Simulation summary

With DFT (r2SCAN), we obtain for Sn4CdPbS2Te4 (space group #8) a computed VBM–CBM gap of 0.95 eV.
With DFT (r2SCAN), we obtain for CaGe2Si2 (space group P63/mmc) (remark: doubtful: it includes the strain energy of another functional's geometry) a formation energy of -0.05 eV atom⁻¹.
With DFT (LDA), we obtain for SrPdAg (space group #187) a formation energy of -0.35 eV atom⁻¹.
With DFT-PBEsol, we obtain for hexagonal CrSi2 (ε_biax = -3% in the (0001) plane, all other strains zero) a computed minimum direct band gap of 0.673 eV. In experiments on unstrained CrSi2 (P6222), the smallest direct gap is 0.67 eV (optical absorption).